Simulation summary

According to revPBE, a 2D sheet of BiSbSTe2 (-1% in-plane biaxial strain) has an electron affinity of 4.16 eV.

According to PBEsol, a sheet of HfS2 has an electron affinity of 5.18 eV.